Calculated properties

AlB$_3$P$_2$As$_2$ (Cmm2), using the AlB$_3$P$_2$Sb$_2$ cell parameters; HSE06; frequency of the lowest Γ-point optical mode (negative values denote imaginary frequencies) 160.7 cm⁻¹
CsSrH$_2$F (P4/mmm), under biaxial strain of +1% in the (001) plane; PBEsol; elastic strain energy 0.454 meV atom⁻¹; average in-plane stress (σ$_{xx}$ + σ$_{yy}$)/2 (tensile > 0) 0.498 GPa
KHS (P2$_1$/m), under biaxial strain of -1.2% in the (001) plane; PBEsol+D3; atomic volume 21.3 Å^3/atom
LaAuZnP$_2$ (P3m1); PBEsol; atomic volume 20.0 Å^3/atom